Calculated properties

At the r²SCAN+rVV10 level, tetragonal (P42/nmc) ZrO2 with Y on 6.25% of the cation sites and compensating vacancies on 1.56% of the O sites (clamped to the polar phase's (111) plane at 0% biaxial strain, in its own lowest orientation, one quasi-random Zr30Y2O63 cell) shows a mean Born dynamical charge of Y of 3.99 e, a mean Born dynamical charge of Zr of 5.41 e and a mean Born dynamical charge of O of -2.70 e.
At the r²SCAN+rVV10 level, polar orthorhombic (Pca21) ZrO2 with Y on 6.25% of the cation sites, Ga on 6.25% of the cation sites and compensating vacancies on 3.12% of the O sites (stress-free, one quasi-random Zr28Y2Ga2O62 cell) shows a mean Born dynamical charge of Y of 4.00 e, a mean Born dynamical charge of Zr of 5.30 e, a mean Born dynamical charge of Ga of 3.48 e and a mean Born dynamical charge of O of -2.64 e.
At the r²SCAN+rVV10 level, polar o-Hf₀.₅Zr₀.₅O₂ with 6.25% of the cations replaced by Y and 1.56% of the O sites left vacant as compensation ((001) film, equibiaxial strain -1%, one SQS realization, cell contents Hf₁₅Zr₁₅Y₂O₆₃) shows a mean Born dynamical charge of Y of 3.98 e, a mean Born dynamical charge of Hf of 5.21 e, a mean Born dynamical charge of Zr of 5.30 e and a mean Born dynamical charge of O of -2.63 e.
According to r²SCAN+rVV10, t-phase HfO₂ (P42/nmc) with 6.25% Y (cation-site basis) and 1.56% compensating O vacancies (O-site basis) (film constrained in plane to the (111) net of the polar phase, biaxially strained by -1%, own lowest-energy orientation, alloy modeled by one Hf₃₀Y₂O₆₃ SQS) (remark: the tetragonal cell is distorted, and is tetragonal only on average) has a mean Born dynamical charge of Y of 3.98 e, a mean Born dynamical charge of Hf of 5.21 e and a mean Born dynamical charge of O of -2.61 e.
At the r²SCAN+rVV10 level, monoclinic ZrO₂ of space group P21/c doped with Y (6.25% of cation sites) and Si (3.12% of cation sites), compensated by vacancies on 1.56% of O sites (zero external stress, random alloy modelled by one Zr₂₉Y₂SiO₆₃ SQS) shows a mean Born dynamical charge of Y of 3.94 e, a mean Born dynamical charge of Zr of 5.25 e, a mean Born dynamical charge of Si of 3.99 e and a mean Born dynamical charge of O of -2.61 e.
At the r²SCAN+rVV10 level, tetragonal (P42/nmc) ZrO2 with Y on 12.5% of the cation sites and Ta on 12.5% of the cation sites (stress-free, one quasi-random Zr24Y4Ta4O64 cell) shows a mean Born dynamical charge of Y of 4.04 e, a mean Born dynamical charge of Zr of 5.45 e, a mean Born dynamical charge of Ta of 6.04 e and a mean Born dynamical charge of O of -2.67 e.
According to r²SCAN+rVV10, ZrO₂ in the tetragonal P42/nmc phase with 3.12% yttrium and 3.12% tantalum substitution on the cation sublattice (zero external stress, random alloy modelled by one Zr₃₀YTaO₆₄ SQS) has a mean Born dynamical charge of Y of 4.01 e, a mean Born dynamical charge of Zr of 5.45 e, a mean Born dynamical charge of Ta of 6.14 e and a mean Born dynamical charge of O of -2.71 e.
According to r²SCAN+rVV10, t-phase HfO₂ (P42/nmc) with 12.5% Y (cation-site basis) and 3.12% compensating O vacancies (O-site basis) (zero external stress, random alloy modelled by one Hf₂₈Y₄O₆₂ SQS) (remark: the tetragonal cell is distorted, and is tetragonal only on average; the cell is held, and may deform if free) has a mean Born dynamical charge of Y of 3.95 e, a mean Born dynamical charge of Hf of 5.19 e and a mean Born dynamical charge of O of -2.60 e.
At the r²SCAN+rVV10 level, polar orthorhombic (Pca21) ZrO2 with Y on 6.25% of the cation sites, compensating vacancies on 1.56% of the O sites and uncompensated vacancies on 1.56% of the O sites (stress-free, one quasi-random Zr30Y2O62 cell) shows a mean Born dynamical charge of Y of 4.06 e, a mean Born dynamical charge of Zr of 5.29 e and a mean Born dynamical charge of O of -2.69 e.
At the r²SCAN+rVV10 level, t-phase ZrO₂ (P42/nmc) with 12.5% Y (cation-site basis) and 3.12% compensating O vacancies (O-site basis) (zero external stress, random alloy modelled by one Zr₂₈Y₄O₆₂ SQS) shows a mean Born dynamical charge of Y of 3.98 e, a mean Born dynamical charge of Zr of 5.39 e and a mean Born dynamical charge of O of -2.69 e.
According to r²SCAN+rVV10, monoclinic (P21/c) HfO2 with Y on 12.5% of the cation sites, Ce on 6.25% of the cation sites and compensating vacancies on 3.12% of the O sites (stress-free, one quasi-random Hf26Y4Ce2O62 cell) has a mean Born dynamical charge of Y of 3.94 e, a mean Born dynamical charge of Hf of 5.09 e, a mean Born dynamical charge of Ce of 5.28 e and a mean Born dynamical charge of O of -2.56 e.
According to r²SCAN+rVV10, polar orthorhombic (Pca21) ZrO2 with Y on 12.5% of the cation sites and compensating vacancies on 3.12% of the O sites ((111) film at +2% biaxial strain, one quasi-random Zr28Y4O62 cell) (remark: the polar phase is strongly distorted; a more distorted form of the stress-free polar phase is lower) has a mean Born dynamical charge of Y of 3.98 e, a mean Born dynamical charge of Zr of 5.29 e and a mean Born dynamical charge of O of -2.65 e.
According to r²SCAN+rVV10, P21/c-phase HfO₂ doped with yttrium (6.25% of cations), with oxygen vacancies on 1.56% of oxygen sites for charge compensation and on another 3.12% without compensation (zero external stress, random alloy modelled by one Hf₃₀Y₂O₆₁ SQS) has a mean Born dynamical charge of Y of 4.03 e, a mean Born dynamical charge of Hf of 5.02 e and a mean Born dynamical charge of O of -2.60 e.